Calculated properties

HSE06+D3 predicts that NZP-type RbTi<sub>2</sub>(PO<sub>4</sub>)<sub>3</sub> has an isotropic shear modulus of 64.5 GPa, an effective isotropic Young modulus Y of 167 GPa, an isotropic Poisson's ratio of 0.293, an elastic modulus C<sub>11</sub> of 186 GPa, an elastic modulus C<sub>12</sub> of 77.5 GPa and an elastic modulus C<sub>13</sub> of 117 GPa.
When LiBa4Ta3O12 (8H) is measured, the static permittivity is 28 (polycrystal, 298 K). r2SCAN+rVV10 predicts that LiBa4Ta3O12 [P63mc] has a low-frequency dielectric constant of 33.1.